| compound | theory | remark | adsorption energy referenced to the isolated gas-phase atom (negative if bound) [eV] |
|---|---|---|---|
| single Co adatom on Bi-substituted Cu(111) (Bi in 1/4 of the top layer) | RPBE | the same calculation in r2SCAN+rVV10 missed its lab check on metal adatoms; the added element's arrangement is assumed | -2.395 |